DFT results

According to r2SCAN, Mg₂PtCu₃ (R3̄m) has a ΔHf of -0.38 eV per atom. At the r2SCAN level, BeGa₂SiN₄ (Pna2₁) shows a ΔHf of -1.00 eV per atom. According to r2SCAN, ThMgAu₂Al (P4/nmm) has a ΔHf of -0.64 eV per atom. According to r2SCAN, TaGeAs (C2/m) has a ΔHf of -0.29 eV per atom. According to r2SCAN, Ga₅Pu₃O₁₂ (Ia3̄d) has a ΔHf of -2.63 eV per atom. According to r2SCAN, Cu2CdGe3S8 (P-4) has a ΔHf of -0.44 eV per atom. According to r2SCAN, K₅NaIn₂NHS₅ (P1) has a ΔHf of -1.04 eV per atom. According to r²SCAN+rVV10, GdHg7Zn8PSe8S7 (Cm) has a ΔHf of -0.62 eV per atom. According to r²SCAN+rVV10, tetragonal GeS2 (I-42d) has a ΔHf of -0.40 eV per atom. Measurements on GeS2 (phase not stated) find a formation enthalpy of -125.4 kJ/mol (298 K). According to r²SCANh, RhTa₇Nb₇TcO₄₀ (Cm) has a ΔHf of -2.69 eV per atom. At the r²SCAN+U level, MnGa2O4 (Fd-3m) shows a ΔHf of -2.17 eV per atom. At the r²SCAN+rVV10 level, BiCu₃Ni₄O₁₂ (Im3̄) shows a ΔHf of -1.01 eV per atom. At the r²SCAN+U level, ScTi₂O₅ (Cc) shows a ΔHf of -3.45 eV per atom. At the r2SCAN level, TlBi₂GaO₆ (Pcc2) shows a ΔHf of -1.32 eV per atom. At the r2SCAN level, Ni₂Fe₃Te₄ (C2/m) shows a ΔHf of -0.08 eV per atom. According to r²SCAN+rVV10, tantalum trisulfide (C2/m) (nonmagnetic calculation) has a ΔHf of -0.94 eV per atom.